## Cd6S3TeSe2 (space group P31m, trigonal)
HSE06 results
remark: doubtful: it includes the strain energy of another functional's geometry
enthalpy of mixing ΔH_mix from the P3m1 end members Cd2SSe and Cd2STe: -0.480 meV/atom